{"formula": "Hf₂NbSb", "sg": "No. 123", "xc": "PET-OMat-S (machine-learned potential)", "bulk modulus K [GPa]": 125}
{"formula": "Fe₄Co₃", "sg": "No. 139", "xc": "MEAM (force field)", "bulk modulus K [GPa]": 209}